Calculated properties

* cobalt silicide (CoSi2) in Fm-3m, cubic fluorite, shear plane (111), shear direction [11-2], all other σij = 0: DFT (r2SCAN) (remark: past the first instability in r2SCAN) length of the most stretched Si–Si bond at 21% shear strain 2.995 Å, length of the most stretched Si–Si bond at 24.5% shear strain 3.112 Å, length of the most stretched Si–Si bond at 28% shear strain 3.230 Å, length of the most stretched Si–Si bond at 31.5% shear strain 3.349 Å, length of the most stretched Si–Si bond at 33.2% shear strain 3.407 Å, length of the most stretched Si–Si bond at 35% shear strain 3.467 Å